{"formula": "bare W(110) surface", "case": "Hf(NO3)4 adsorbed on a full inhibitor layer of aniline (bound by aniline → C6H6N* + ½ H2; 2.0 per nm²), less one molecule per cell,, 1.48 nm² surface unit cell, gas-phase pressure of 10 Pa", "xc": "transition-state theory on rev-vdW-DF2//r²SCAN+rVV10", "remark": "not checked against measurements; the adsorbed precursor is ionized, so this holds only at about one per cell; with estimated vibrations", "lg θeq for molecular adsorption at 250 °C, with no reactions considered": -7.2}
{"formula": "amorphous SiO2 with 4.1 OH/nm²", "case": "tricarbonyl(trimethylenemethane)ruthenium adsorbed on a full inhibitor layer of benzotriazole (bound by benzotriazole + OH* → C6H4N3* + H2O; 2.1 per nm²), 1.45 nm² surface unit cell, gas-phase pressure of 10 Pa", "xc": "transition-state theory on r²SCAN+rVV10", "remark": "not checked against measurements; one patch of a glass that a learned potential made; the slab has a lower form; with estimated vibrations", "lg θeq for molecular adsorption at 250 °C, with no reactions considered": -6.9}
{"formula": "bare Ru(0001) surface", "case": "tetrakis(dimethylamido)hafnium adsorbed on a full inhibitor layer of 2,2,6,6-tetramethyl-3,5-heptanedione (enol) (bound by Hthd → C11H19O2* + ½ H2; 1.9 per nm²), less one molecule per cell,, 1.57 nm² surface unit cell, gas-phase pressure of 10 Pa", "xc": "transition-state theory on rev-vdW-DF2//r²SCAN+rVV10", "remark": "not checked against measurements; with estimated vibrations", "lg θeq for molecular adsorption at 250 °C, with no reactions considered": -9.8}
{"formula": "amorphous HfO2 with 6.7 OH/nm²", "case": "methoxo(methyl)bis(methylcyclopentadienyl)hafnium adsorbed, 1.19 nm² surface unit cell, gas-phase pressure of 10 Pa", "xc": "transition-state theory on r²SCAN+rVV10", "remark": "not checked against measurements; one patch of a glass that a learned potential made", "lg θeq for molecular adsorption at 250 °C, with no reactions considered": -1.2}
{"formula": "amorphous Si3N4 with 4.3 NH2 and 4.3 NH per nm²", "case": "RuO4 adsorbed on a full inhibitor layer of CF3COOH (bound by CF3COOH + NH2* → C2O2F3* + NH3; 3.4 per nm²), 1.16 nm² cell, gas at 10 Pa", "xc": "transition-state theory on r²SCAN+rVV10", "remark": "not checked against measurements; one patch of a glass that a learned potential made; the slab has a lower form; with estimated vibrations", "lg θeq for molecular adsorption at 250 °C, with no reactions considered": -6.3}
{"formula": "bare TiN(100) surface", "case": "trimethylgallium adsorbed, 1.16 nm² surface unit cell, gas-phase pressure of 10 Pa", "xc": "transition-state theory on optB88-vdW//r²SCAN+rVV10", "remark": "not checked against measurements", "lg θeq for molecular adsorption at 250 °C, with no reactions considered": -2.7}
{"formula": "amorphous Al2O3 with 7.2 OH/nm²", "case": "MoO2Cl2 adsorbed on a full inhibitor layer of (dimethylamino)trimethylsilane (bound by SiMe3(NMe2) + H* → SiC3H9* + C2H7N; 2.7 per nm²), less one molecule per cell,, 1.11 nm² surface unit cell, gas-phase pressure of 10 Pa", "xc": "transition-state theory on optB88-vdW//r²SCAN+rVV10", "remark": "not checked against measurements; one patch of a glass that a learned potential made; the slab has a lower form; with estimated vibrations", "lg θeq for molecular adsorption at 400 °C, with no reactions considered": -2.1}
{"formula": "bare Cu(111) surface", "case": "tetrakis(dimethylamido)hafnium adsorbed on a full inhibitor layer of hexafluoroacetylacetone (enol) (bound by Hhfac → C5HO2F6* + ½ H2; 2.7 per nm²), less one molecule per cell,, 1.48 nm² surface unit cell, gas-phase pressure of 10 Pa", "xc": "transition-state theory on r²SCAN+rVV10", "remark": "not checked against measurements; the inhibitors move aside, over an unknown barrier; with estimated vibrations", "lg θeq for molecular adsorption at 250 °C, with no reactions considered": -4.8}
{"formula": "bare Mo(110) surface", "case": "MoCl5 adsorbed on a full inhibitor layer of methanesulfonic acid (bound by MeSO3H → CH3SO3* + ½ H2; 5.9 per nm²), less one molecule per cell,, 1.54 nm² surface unit cell, gas-phase pressure of 10 Pa", "xc": "transition-state theory on optB88-vdW//r²SCAN+rVV10", "remark": "not checked against measurements; each molecule is taken to wait as the bound ion; the adsorbed precursor is ionized, so this holds only at about one per cell; the reference layer relaxed to a lower form; with estimated vibrations", "lg θeq for molecular adsorption at 400 °C, with no reactions considered": 0.0}
{"formula": "amorphous TiO2 with 4.1 OH per nm²", "case": "bis(ethylcyclopentadienyl)ruthenium adsorbed on a full inhibitor layer of 3-hexyne (bound by hexyne + H* → C6H11*; 2.7 per nm²), less one molecule per cell,, 1.46 nm² cell, gas at 10 Pa", "xc": "transition-state theory on optB88-vdW//r²SCAN+rVV10", "remark": "not checked against measurements; one patch of a glass that a learned potential made; with estimated vibrations", "lg θeq for molecular adsorption at 250 °C, with no reactions considered": -1.9}